Calculated properties

compound & method & remark & peak energy of the proposed reaction pathway with respect to the gaseous reactant [eV] \\
\hline
surface reaction Al(CH$_3$)Br$_2$_ads → Al(CH$_3$)Br_ads + Br_ads on single-crystal Mo(110) & RPBE//rev-vdW-DF2 & no saddle, as the path falls straight to the products; a reactant or product has no intact minimum; further bonds break past the saddle & -1.53 \\